compound; symmetry; system; method; remark; result
shandite Co3In2S2; -; neutral H at an interstitial site (H_i), 28-atom cell; rVV10; doubtful; mean density of states in a window of roughly ±0.4 eV centred on EF 0.603 states/eV per atom
Nb3SnSe8; -; sheet; WC; -; mean density of states in a window of roughly ±0.4 eV centred on EF 0.476 states/eV per atom
orthorhombic Hf1 N6 Nb4 Ta1; Amm2; neutral Nb-site vacancy (V_Nb) (site 1 of 4), 24-atom cell; GGA-PBEsol; -; mean density of states in a window of roughly ±0.4 eV centred on EF 0.283 states/eV per atom
rhombohedral B1 Hf1 N1 Ti1; R3m; C substituting for N (C_N), 25% C; GGA-PBEsol; -; mean density of states in a window of roughly ±0.4 eV centred on EF 0.277 states/eV per atom
Nb2 Pd1 S6; -; two-dimensional structure; r²SCAN; -; mean density of states in a window of roughly ±0.4 eV centred on EF 0.137 states/eV per atom
hexagonal C2 Nb1 Ta1; P-6m2; S substituting for C (S_C) (next to 3 Nb and 2 Ta), 1 in 16; GGA-PBE; -; mean density of states in a window of roughly ±0.4 eV centred on EF 0.407 states/eV per atom
trigonal C1 Mo1 N1 Nb1; P3m1; -; GGA-PBE; -; "mean density of states in a window of roughly ±0.4 eV centred on EF 0.370 states/eV per atom; G_VRH 184.6 GPa; Hill-averaged Young's modulus 465.4 GPa; elastic stiffness constant C11 572.7 GPa; elastic stiffness constant C12 210.6 GPa; elastic stiffness constant C13 184.1 GPa"
monoclinic Hf1 Pd2 Si4 Ta1; Pm; under -1% of biaxial strain in the (100) plane (on the ordered crystal's own axes); PBEsol+SOC; -; mean density of states in a window of roughly ±0.4 eV centred on EF 0.387 states/eV per atom
trigonal C1 Ge6 Sn1; P3m1; neutral Ge-site vacancy (V_Ge) (site 6 of 6), 32-atom cell; GFN1-xTB (tight binding); -; mean density of states in a window of roughly ±0.4 eV centred on EF 0.195 states/eV per atom
hexagonal Si2 Ta1 Ti1; P-6m2; neutral Ta-on-Ti antisite defect (Ta_Ti), 36-atom cell; optB88-vdW; -; mean density of states in a window of roughly ±0.4 eV centred on EF 0.479 states/eV per atom
trigonal Ge2 Si1 Sn1; P3m1; Ga substituting for Sn (Ga_Sn), 1 in 9; GGA-PBEsol; -; mean density of states in a window of roughly ±0.4 eV centred on EF 0.107 states/eV per atom
cubic Co3 S4; Fd-3m; -; rSCAN; -; mean density of states in a window of roughly ±0.4 eV centred on EF 0.640 states/eV per atom